Simulation summary

## amorphous phase of InGaZnO4 (270 K/ps quench), O atom (of those within 4 Å) whose 1s level changes most at an O vacancy (charge +2)
r2SCAN with half a core hole results
remark: such values missed their lab check; a learned potential made the glass; some sites aren't minima in HSE06; some sites include a lasting rearrangement of the glass
centroid of the O K-edge absorption (over 528 to 548 eV, with 1 eV broadening, calibrated to ZnO's measured peak, mean over 16 sites): 538.83 eV
centroid of the O K-edge absorption (over 528 to 548 eV, with 1 eV broadening, calibrated to ZnO's measured peak, lowest of 16 sites): 538.43 eV
centroid of the O K-edge absorption (over 528 to 548 eV, with 1 eV broadening, calibrated to ZnO's measured peak, highest of 16 sites): 539.33 eV
scatter (1σ) of the centroid of the O K-edge absorption (over 16 sites): 0.26 eV
centroid of the O K-edge absorption (over 528 to 548 eV, with 1 eV broadening, calibrated to ZnO's measured peak, mean over the 3 sites where it's bonded to 1 In and 2 Ga): 538.89 eV
centroid of the O K-edge absorption (over 528 to 548 eV, with 1 eV broadening, calibrated to ZnO's measured peak, mean over the 4 sites where it's bonded to 1 In, 1 Ga and 2 Zn): 538.76 eV